Computed values

* 4H-silicon carbide, (O_C + B_Si) complex, 4H polytype, charge 0, spin 1/2, on the hexagonal site of C and the quasi-cubic site of Si, about Cs symmetry, nucleus: Si with 4 C at 1.88 to 1.90 Å, 2.64 Å from the atom with the most spin, mean of 2 alike: HSE06 (remark: the isotropic part lacks core polarization) isotropic part of the ²⁹Si hyperfine tensor -41.3 MHz, ²⁹Si anisotropic hyperfine parameter b (with A∥ = a + 2b) -1.72 MHz
* iridium in Fm-3m, no. 225, free-standing (110) slab, 1.36 nm thick,, decomposed using atomic-sphere projections, conduction along [1-10] at 300 K, film of 10 atomic planes: r2SCAN G_layer/G_total (ballistic, layer 1 from the top) 13.8 %, G_layer/G_total (ballistic, layer 2 from the top) 11.0 %, G_layer/G_total (ballistic, layer 3 from the top) 7.6 %, G_layer/G_total (ballistic, layer 4 from the top) 9.4 %, G_layer/G_total (ballistic, layer 5 from the top) 8.2 %
* (OH + H)/Si0.5Ge0.5(100) (Si–OH and Ge–H on each dimer, alternate sides of the row), Hf atom (in Cl3Hf; bonded to 3 Cl, and to O of the surface) of the adsorbed product of the step O-H* + HfCl4 → O-HfCl3* + HCl, surface coverage 0.82 nm⁻²: PBEsol ΔSCF on r2SCAN+rVV10 geometries (remark: its lab check passed, but had no case like this; one random arrangement of the alloy; its calibration, in a metal, may not carry over; the product may have lower forms; less sure, as electrons probably drifted into a level that the hole pulls down; less sure for a transition metal in a compound) Hf 4f7/2 binding energy (referenced to the vacuum level of the adsorbate-free surface, calibrated to one measured line) 21.55 eV
* nickel monoaluminide in Pm-3m, no. 221, (6 -1 1)-oriented surface, unreconstructed, vicinal to Al-ended (100), second lowest-energy edge termination in PBEsol at midway chemical potentials, whose least coordinated atom is Al with 6 neighbours, stoichiometric: RPBE on rescaled PBEsol geometries (remark: not checked against measurements) work function φ 3.89 eV
* reactant complex of the gas-phase ligand exchange Nb((CH3)3CN)(N(CH3)2)3 + Al(CH3)3 → Nb((CH3)3CN)(N(CH3)2)2(CH3) + Al(N(CH3)2)(CH3)2, in the singlet electronic state: PW6B95-D3(BJ)//ωB97X-D3(BJ) (remark: not checked against measurements) 298 K enthalpy referenced to the isolated reactants -106.5 kJ/mol
* hydrogen-covered Si(001)-(2×1) surface, apart from the reaction site, with one gallium atom directly underneath that site, reaction Cl* + H* → HCl(g) (recombinative desorption) at the two atoms of one dimer (Si-Cl and Si-H), cell cross-section 2.36 nm² parallel to the surface: transition-state theory on rev-vdW-DF2//r2SCAN+rVV10 (remark: r2SCAN+rVV10 missed its lab check on barriers) log10[k(400 °C)/s⁻¹] -2.3, log10[k(600 °C)/s⁻¹] 1.3, log10[k(800 °C)/s⁻¹] 3.6, log10[k(1000 °C)/s⁻¹] 5.1
* interstitial Cl in amorphous In-Ga-Zn-O with an In:Ga:Zn atomic ratio of 5:1:6, at a site where it rests at charge -1 as a chloride ion, with Cl bonded to Zn at 2.32 Å, Zn at 2.38 Å, In at 2.97 Å, Fermi level at the conduction band minimum, against ½Cl2: HSE06 (remark: a learned potential made the glass; not checked against measurements; one site in one model) energy required to form the defect in charge state -1 -0.49 eV
* amorphous SiO2 surface with an OH density of 4.1 nm⁻², reaction O-H* + SiMe3(NMe2) → O-SiMe2(NMe2)* + CH4 (first ligand exchange), cell cross-section 1.45 nm² parallel to the surface: rev-vdW-DF2//r2SCAN+rVV10 (remark: not checked against measurements; one patch of a glass that a learned potential made) E_ads of the unreacted molecule (negative = bound) -1.01 eV, E_rxn (separated products vs. separated reactants) -1.75 eV, reaction energy at the most stable site found, from separated reactants to separated products -2.10 eV, reaction energy from separated reactants to adsorbed products, before desorption -1.93 eV, product desorption energy 0.18 eV
* amorphous 2:3:1 indium-gallium-zinc oxide, O atom (bonded to 2 Ga; to 2 Ga and 1 Zn without the defect; 2.51 Å from the defect) at an O vacancy holding two H (charge 0; as two H on metals; the missing O was bonded to 1 In and 2 Ga; nearest metals Ga at 1.8 Å, In at 2.1 Å, Ga at 2.5 Å, Zn at 3.3 Å and Ga at 3.4 Å): HSE06 on r2SCAN geometries (remark: such values missed their lab check; a learned potential made the glass) ¹⁷O quadrupole coupling constant (C_Q) 4.95 MHz
* gas-phase reaction Si(allyl)(OMe)3 → Si(OMe)3 + allyl: ωB97M-V//PBE0-D3(BJ) (remark: not checked against measurements) bond dissociation enthalpy, ΔH_298 345.6 kJ/mol, Gibbs free energy change of the reaction at 298 K and 1 bar 292 kJ/mol, Gibbs free energy change of the reaction at 500 K and 1 bar 254 kJ/mol, Gibbs free energy change of the reaction at 700 K and 1 bar 216 kJ/mol
* the gas-phase dissociative electron attachment e⁻ + HfO(OH)2 → HfO(OH) + OH⁻: ωB97M-V//ωB97X-D3(BJ) (remark: not checked against measurements) thermodynamic energy threshold E_thr at 0 K 3.52 eV
* o-Hf0.5Zr0.5O2(100)/a-SiO2 heterostructure, Si atom (bonded to 3 O at 1.62 Å and 1 Si at 2.41 Å; 1.3 Å from the defect's centre; 3.1 Å into the amorphous SiO2 from the interface) at an O vacancy (charge 0; 2.1 Å into the amorphous SiO2 from the interface) in a stack: r2SCAN ΔSCF on HSE06 geometries (remark: atoms' shifts narrowly missed their lab check; one small model of the interface; the alloy is an ordered stand-in; the frozen core made Si's shifts 12% too large in test molecules) defect-induced shift in the Si 2p binding energy of the same atom -0.59 eV
* a-InGaZnO4 (low density, 5.53 g/cc), Ga atom (bonded to 5 O; 3.60 Å from the defect) at interstitial H (charge -1; as H on metal; nearest metals Zn at 1.7 Å, In at 1.9 Å, Ga at 3.1 Å, Ga at 3.4 Å and Zn at 3.4 Å): HSE06 on r2SCAN geometries (remark: such values missed their lab check; a learned potential made the glass; usually not the lowest form at this charge) gallium-71 quadrupolar coupling C_Q 8.6 MHz
* bare W(110), MoCl5 adsorbed on a full inhibitor layer of methanesulfonic acid (bound by MeSO3H → CH3SO3* + ½ H2; 6.1 per nm²), less one molecule per cell,, 1.48 nm² cell: r2SCAN+rVV10 closest Mo···O contact, Mo of the molecule to O of an inhibitor 2.33 Å, height of the precursor's Mo relative to the undisturbed layer's topmost non-H atom 2.1 Å, total Bader charge of the adsorbed molecule -0.86 e
* amorphous 2:1:3 indium-gallium-zinc oxide, In atom (neighbours O at 2.08, 2.13, 2.13, 2.15 and 2.33 Å; nearest metal Zn at 2.99 Å; 5.32 Å from the defect) at an O vacancy (charge +1; the missing O was bonded to 2 In, 1 Ga and 1 Zn; nearest metals In at 1.9 Å, Zn at 2.2 Å, Ga at 2.3 Å, In at 2.8 Å and Zn at 3.7 Å): HSE06 on r2SCAN geometries (remark: not checked against measurements; a learned potential made the glass; this method's Ga and In couplings were 30 to 70% too small in two measured radicals; the isotropic part lacks core polarization; this form is never the stable one in HSE06) A_iso(¹¹⁵In) 45.6 MHz, smallest-magnitude principal value of the ¹¹⁵In hyperfine tensor 44.5 MHz, ¹¹⁵In HFCC (intermediate-magnitude principal component) 44.6 MHz, ¹¹⁵In hyperfine coupling tensor principal component (largest in magnitude) 47.9 MHz
* borophosphosilicate glass with three B and two P to 14 Si (modelled as Si28B6P4O75), reaction Si-O + H2 → Si-H + H-O of one molecule with one Si-O bond, at one 1.61 Å bond picked for a low transition state, with the attacked Si bonded to 4 O, and the leaving O to 2 Si at an angle of 149° to the bond: PBE0-D3(BJ) on r2SCAN+rVV10 geometries (remark: the glass is a bond-switching model) computed E_g(Γ) before the molecule arrives 7.63 eV, computed reactant-state energy gap of the cell at the Gamma point (molecule alongside) 7.67 eV, computed electronic gap of the cell at k = 0 in the transition state (TS) 6.71 eV, computed product-state energy gap of the cell at the Gamma point 7.70 eV
* the reaction SiCl2N(CH3)2* → N(CH3)2* + SiCl2* on Si-terminated TaSi2(10-12): optB88-vdW//rev-vdW-DF2 (remark: not checked against measurements) reaction energy relative to isolated adsorbed species, without coadsorbate interactions 0.31 eV
* Σ9 (221)[1-10] symmetric tilt grain boundary in diamond-cubic C: RPA (remark: not checked against measurements; a coarse k-mesh) grain boundary energy 1.317 J/m²
* corundum-type gallia, B_O: r2SCAN d_min(B–Ga), q = -1 1.96 Å, magnitude of the B displacement from its lattice site for defect charge -1 0.08 Å, d_min(B–Ga), q = -2 1.93 Å, magnitude of the B displacement from its lattice site for defect charge -2 0.03 Å
* Ir_3 on NH-terminated TiN(111), NH filling every site of the next N layer, most stable configuration found, no reaction with the surface: PBEsol (remark: the same calculation in r2SCAN+rVV10 missed its lab check; rests on an intact structure that is metastable against reacting with the surface; an idealized termination) island binding energy per atom with respect to well-separated adatoms (> 0 if bound) 0.37 eV, binding energy of one atom to the rest of the adsorbed cluster, relative to an isolated adatom (positive if bound) 1.13 eV, energy per atom above the bulk-metal reference 3.58 eV, E_bind per atom, free-atom reference (positive = stable) 4.80 eV
* bimolecular gas-phase exchange TiI4 + Zn(C2H5)2 → Ti(C2H5)I3 + Zn(C2H5)I: ωB97M-V//ωB97X-D3(BJ) (remark: not checked against measurements; part of the path wasn't followed, so the barrier may be higher) enthalpy barrier at 298 K with respect to the free reactants on the singlet potential energy surface -4.5 kJ/mol
* bare m-HfO2(001) surface, Si atom (in SiH3; bonded to 3 H, and to O of the surface) of reacted SiH4 (split into SiH3 (on Hf and O) and H (on Hf)), surface coverage 0.95 nm⁻²: r2SCAN on r2SCAN+rVV10 geometries (remark: the surface is metastable, as it has a lower form; other products may be lower) ground-state Bader charge of Si 2.78 e, Si Bader charge (core-hole state, incl. hole charge) 2.17 e, extra electrons in the adsorbate's Bader volumes with the core hole relative to the ground state (overestimate of charge transfer) 0.34
* monolayer Ga2Se3 in the α-In2Se3 structure, at +4% biaxial strain, uniform polarization reversal at fixed lattice, starting with the fourfold metal below and sixfold above, s is the path length over all atoms: r2SCAN+rVV10 (remark: not checked against measurements) height of the middle anion above the metals' mean at s = 2.17 Å 0.04 Å, height of the middle anion above the metals' mean at s = 2.46 Å 0.00 Å
* bare Ta(110), ordered monolayer of the thiol C10H5F17S (R-SH → RS* + ½ H2, R = 1H,1H,2H,2H-perfluorodecyl): BEEF-vdW on rev-vdW-DF2 geometries (remark: this kind of calculation missed its lab check) energetically most favorable coverage on a per-molecule basis (out of 2.61, 3.26 and 3.72) 3.26 molecules/nm²
* atomic Ir adsorbed on Al/Ir-terminated IrAl(110): rev-vdW-DF2 (remark: this method missed its lab check) formation energy with respect to Ir(s) 1.71 eV
* OSG network (SiCOH) of composition Si22C22O33H66 with as many CH3 groups as silicon atoms, one HCl molecule, guest in the most stable position of one cell, its centre 2.69 Å from the nearest atom of the empty glass, nearest guest–host pair H–O at 1.84 Å: PBE0-D3(BJ) on r2SCAN+rVV10 geometries (remark: not checked against measurements; the glass is a bond-switching model) incorporation energy relative to the isolated gas species (negative if bound) -0.46 eV
* Si vacancy on Si-terminated fluorite NiSi2(111), most stable bulk-truncated termination: r2SCAN (remark: this method missed its lab check on pure metals' adatoms; which defect holds an off-stoichiometry is unsure; this ideal face wouldn't be stable in equilibrium) Arrhenius activation energy for diffusion (formation + migration), stoichiometric material at 300 °C 2.02 eV
* F-atom loss on electron ionization of gaseous Si2F6 (products: SiF3SiF2⁺ + F + 2 e⁻), parent molecule: hexafluorodisilane: r2SCAN-D4//ωB97X-D3(BJ) (remark: not checked against measurements) thermodynamic energy threshold E_thr at 0 K 15.04 eV
* CHCCH/Mo(111) adsorption system: rev-vdW-DF2 shortest C–Mo bond length between adsorbate and surface 2.18 Å, intramolecular C–H bond length of the adsorbed species 1.10 Å, d(C–C) in the adsorbate 1.44 Å
* CH3NH* → CH2NH* + H* on Co(0001): rev-vdW-DF2 C-H bond length in the transition state (breaking bond) 1.47 Å, ν‡ (magnitude of the imaginary frequency, fixed slab) 903 cm-1, net Bader charge of the adsorbate at the transition state -0.43 e, zero-point energy contribution to the forward activation barrier -0.16 eV
* dissociation of adsorbed CH3NH2 into CH2NH2* and H* on Si-terminated NbSi2(10-12): r2SCAN+rVV10//rev-vdW-DF2 (remark: the same calculation in rev-vdW-DF2 missed its lab check) apparent activation energy relative to the gas-phase reactant 0.24 eV
* clean InP(110), reaction Zn (adatom) + In (top layer) → Zn (top layer) + In (adatom) (an adatom's exchange into the top layer), 1.47 nm² cell: r2SCAN+rVV10 lower bound on the imaginary mode frequency at the first-order saddle point 65 cm-1